Calculated properties

When monoclinic In3AlN3As in Pm (-2.4% isotropic strain within the (100) plane) is calculated with PET-OMat-S+D3(BJ) (machine-learned potential), the energy relative to the unstrained cell is 14.14 meV/atom and the mean in-plane stress, positive in tension is -5.609 GPa. We ran PET-OMat-S (machine-learned potential) on L12 Pt3Ga (shear strain of +4.5% between the [110] and [001] directions) and found that its energy relative to the unstrained cell is 8.457 meV/atom and its shear stress is 3.930 GPa.